First-principles data

intermetallic Pd4Ag4Au5 in I4/m by r2SCAN -> 450 nm reflectance 55 %, 550 nm reflectance 61 %, 633 nm reflectance 65 %, 650 nm reflectance 65 %
silver copper fluoride AgCuF4 in P2_1/c by r²SCAN shifted to the HSE06 gap -> n(0) 2.22, ion-clamped dielectric constant 4.95, RI at 589 nm 3.07, static electronic birefringence 0.627, Δn at 589 nm 1.617, photon energy hν at the 1 per micron onset of direct absorption 2.27 eV
C4H14MnN8O6 in P-1 by r²SCAN+rVV10 -> B0 24 GPa
intermetallic Pd3AuZn4 in P4/mmm by r2SCAN -> minimum Pd–Zn interatomic distance 2.63 Å, minimum Au–Zn interatomic distance 2.76 Å